DFT results

ZrSiO4 (amorphous), one He atom, at one supercell's bottleneck, ringed by 2 Zr, 3 Si and 5 O atoms and centred 1.96 Å from the nearest atom of the empty host, with a closest He–O contact of 2.18 Å by r2SCAN+rVV10 (remark: this method missed its lab check on average over such films; a learned potential made the glass) -> barrier to permeation (highest point of the easiest path through the glass, relative to the free gas) 0.69 eV, barrier to diffusion (highest point of the easiest path through the glass, relative to the lowest site) 0.69 eV, zero-point correction to the barrier to permeation 0.07 eV